Simulation summary

monoclinic In2N5Sc3 (C2/m) | r2SCAN | mean electron effective mass 0.52 m_e
ZnN (F-43m), on the lattice of CoN | BEEF-vdW | density of states within about 0.2 eV of the Fermi level 0.650 states/eV per atom | mean Fermi velocity 5.159 10⁵ m/s
tetragonal Al3V4 (I4/mmm) | PBEsol (remark: without LO-TO splitting) | highest zone-center phonon frequency 382 cm-1
L12 Pd3Pt, -3% (001) biaxial strain, out-of-plane dimension fixed | PET-OMat-S (machine-learned potential) | energy relative to the unstrained cell 35.66 meV/atom | mean in-plane stress, positive in tension -13.69 GPa
monoclinic CGe5 (P21), +4.5% axial strain in the [010] direction | MS2 | density of states within about 0.4 eV of the Fermi level 0.191 states/eV per atom
tetragonal Au2Ge2Y (I4/mmm) | r2SCAN | density 10.55 g/cm³ | mean distance to the nearest neighbour 2.655 Å | lattice constant a 4.332 Å | lattice constant c 10.53 Å | mean distance from the Au site to its 4 nearest neighbours 2.599 Å
monoclinic AlO4W (C2/m), +1% (010) biaxial strain, out-of-plane dimension fixed | WC | calculated band gap 1.06 eV
Ge3Se4O2 (P1), +2.4% biaxial strain in the (010) plane | r2SCAN (remark: without LO-TO splitting) | highest zone-center phonon frequency 786 cm-1
trigonal BIn3P3Sb (P3m1) | N12 | calculated band gap 0.00 eV
Al3P2As (P-4m2), at 2 GPa | GFN1-xTB (tight binding) | volume 20.9 Å³/atom
monoclinic Cl2PdS2 (C2/m) | HISS | calculated band gap 0.35 eV
MgZnSe2 (R3m), at 1.5 GPa | r2SCAN | mean lattice thermal conductivity at 300 K 13.75 W/(m K) | lattice thermal conductivity across the c axis at 300 K 14.30 W/(m K) | lattice thermal conductivity along the c axis at 300 K 12.64 W/(m K) | mean lattice thermal conductivity at 300 K with a single isotope of each element 14.58 W/(m K)
orthorhombic BaGa2In2Mg4Sr (Amm2) | HISS | volume 27.1 Å³/atom
tetragonal Sn2TiZr5 (I4/mmm), +3% shear, axes [001] and [110] | AM05 | density of states within about 0.2 eV of the Fermi level 1.220 states/eV per atom | energy relative to the unstrained cell 4.435 meV/atom | shear stress 2.261 GPa
ZrTiSi (I4/mmm) | PBEsol | lowest optical phonon at the zone centre (negative if imaginary) 139.4 cm⁻¹ | resistivity from phonons at 300 K (in the basal plane) 30.73 μΩ cm | resistivity from phonons at 300 K (along c) 31.76 μΩ cm | electron-phonon coupling constant λ 0.434 | electrons' mean free path at 300 K 4.009 nm
tetragonal Ag2CuIn (I4/mmm) | PBEsol | lowest optical phonon at the zone centre (negative if imaginary) 85.80 cm⁻¹